Computed values

Formula, System, Method, Remark, Result
theta-alumina, "magnesium–silicon defect pair (MgAl–SiAl), charge -1, spin 1/2, on the Al site with 4 O at a mean 1.77 Å and the Al site with 6 O at a mean 1.93 Å, about C1 symmetry, nucleus: O with 1 Si at 1.77 Å and 3 Al at 1.96 to 2.03 Å, 1.77 Å from the atom with the most spin", HSE06, this charge is never the stable one, isotropic ¹⁷O hyperfine constant A_iso -116 MHz; ¹⁷O anisotropic HFCC A_aniso (A∥ = A_iso + 2A_aniso) -9.91 MHz; ¹⁷O quadrupolar coupling constant CQ -2.71 MHz; asymmetry parameter η 0.35; local spin population from Voronoi analysis 0.079 electrons; s-orbital spin population in the atom's PAW sphere 0.012 electrons
the reaction AlI3* → AlI2* + I* on Al-terminated θ-CuAl2(001) precovered with 1.1 iPr-amd per nm², "1.83 nm² cell, iPr-amd: N,N'-diisopropylacetamidinate", harmonic transition-state theory on r²SCAN+rVV10//rev-vdW-DF2, "the same calculation in rev-vdW-DF2 missed its lab check on clean surfaces' barriers; the surface itself rearranges; the layer rearranges into a higher form than its reference, and a lower one may exist; may be too fast, as any rise to the separated fragments isn't counted", "log10 k_fwd (s⁻¹) at 200 °C 10.4; log10 k_fwd (s⁻¹) at 300 °C 10.8; log10 k_fwd (s⁻¹) at 400 °C 11.1; log10 of the reactive sticking coefficient at 300 °C, neglecting site blocking by the layer 0.0"
amorphous InZnO_x (In/Zn = 5/1), "O atom (bonded to 3 In; 3.35 Å from the defect) at interstitial H (charge +1; as a hydroxyl; nearest metals Zn at 2.4 Å, In at 2.6 Å, In at 2.7 Å, In at 3.0 Å and In at 3.1 Å)", r2SCAN, such values missed their lab check; a learned potential made the glass, ¹⁷O quadrupole coupling constant (C_Q) 5.99 MHz; electric field gradient asymmetry parameter 0.34
one Ir atom on free-standing monolayer 1H-WS2 with one W vacancy, at the transition state for passing through, r²SCAN+rVV10, -, perpendicular distance from the mid-plane of the sheet 0.15 Å; Hirshfeld spin moment of Ir 0.26 μ_B